Simulation summary

When HfLi2BaSe3S (Cm) is calculated with DFT-r2SCAN, the E_f is -1.7 eV atom⁻¹.
We ran EAM (force field) on Al4Ni3Fe (P4/mmm) (biaxially strained by +2.4% in the (100) plane) and found that its E_strained − E_unstrained is 2.264 meV atom⁻¹ and its average in-plane stress (tensile positive) is 1.015 GPa.
We ran r²SCAN+SOC on GaAl2EuSi (I4mm) and found that its density of electronic states g(E) within roughly 0.2 eV on either side of the Fermi level is 0.575 states/eV per atom, its largest atomic spin magnetic moment is 6.466 μ_B and its maximum magnitude of the site-projected orbital moment is 0.242 μ_B.
We ran BLYP on YZrSb2 (C2/m) and found that its density of electronic states g(E) within roughly 0.4 eV on either side of the Fermi level is 0.518 states/eV per atom.
We ran DFT-r2SCAN on RuLiF6 (P312) (biaxially strained by +3% in the (11-20) plane) and found that its mean atomic volume is 12 Å^3/atom.
When RhIrBaO6 (P312) is calculated with PBEsol+DMFT, the largest paramagnetic-state d-shell local moment at long times is 0.050 μ_B, the max. d-shell μ_inst is 1.275 μ_B and the quasiparticle mass enhancement is 1.012.
When Ti4V4C3N (I4mm) is calculated with DFT-PBEsol, the mean atomic volume is 11 Å^3/atom.
We ran DFT-HSE06 on MnRh2Sb (Fm-3m) (on the lattice of MnCo2Sb) and found that its magnetic moment is 1.4 μ_B/atom.
We ran rVV10 on GaSeBr (P21/m) and found that its bulk modulus B is 18 GPa.
When CdPb2S3 (Cmcm) is calculated with TASK, the me* is 0.41 m0.
We ran r²SCAN+rVV10 on W4SeTe7 (Cm) (-0.8% uniaxial strain along [001]) and found that its lowest ω_opt(Γ) (< 0 if imaginary) is 21.26 cm⁻¹.
We ran DFT-HSE06 on K2S2O5 (P21/m) (biaxially strained by -1.5% in the (001) plane) (remark: without LO-TO splitting) and found that its top zone-centre optical mode is 1223 cm⁻¹.